Simulation summary

HSE06 gives a Si-on-Hf antisite defect next to a Hf-site vacancy (Si_{Hf}–V_{Hf}) in HfSiO4 (I4_1/amd) (charge -1, spin 1/2, about C1 symmetry, nucleus: Si with 4 O at 1.61 to 1.70 Å, 1.7 Å from the atom with the most spin) (remark: the isotropic part lacks core polarization) an eigenvalue of A(²⁹Si) closest to zero of 30.6 MHz, a middle principal silicon-29 HFC value by magnitude of 33.3 MHz and a largest-magnitude principal value of the ²⁹Si hyperfine tensor of 34.2 MHz.

HSE06 gives a P dopant on a C site next to O at an interstitial site (P_{C}–O_{i}) in 4H-SiC (4H polytype, charge 0, spin 1/2, on the quasi-cubic site of C, about C1 symmetry, nucleus: Si with 4 C at 1.91 to 1.93 Å, 3.18 Å from the atom with the most spin) (remark: this charge is never the stable one; probably depends on the cell's size; sensitive to the k-mesh; the isotropic part lacks core polarization) an eigenvalue of A(²⁹Si) closest to zero of -48.9 MHz, a middle principal silicon-29 HFC value by magnitude of -49.2 MHz and a largest-magnitude principal value of the ²⁹Si hyperfine tensor of -50.2 MHz.

HSE06 predicts that a Hf dopant on a Si site next to a Mg dopant on a Si site (Hf_{Si}–Mg_{Si}) in quartz (SiO2) (P3_221) (charge -1, spin 1/2, about C1 symmetry, nucleus: Si with 4 O at 1.58 to 1.62 Å, 4.99 Å from the atom with the most spin) (remark: HSE06, which gave the structure, may spread the hole too far; the isotropic part lacks core polarization) has an eigenvalue of A(²⁹Si) closest to zero of -0.37 MHz, a middle principal silicon-29 HFC value by magnitude of -0.44 MHz and a largest-magnitude principal value of the ²⁹Si hyperfine tensor of -1.10 MHz.

HSE06 gives Au on Si's site next to Se on Si's site in diamond cubic Si (Fd-3m) (charge +2, spin 1/2, about Cs symmetry, nucleus: Si with 4 Si at 2.35 to 2.36 Å, 3.76 Å from the atom with the most spin, mean of 2 alike) (remark: the isotropic part lacks core polarization) an eigenvalue of A(²⁹Si) closest to zero of -11.2 MHz, a middle principal silicon-29 HFC value by magnitude of -11.8 MHz and a largest-magnitude principal value of the ²⁹Si hyperfine tensor of -26.0 MHz.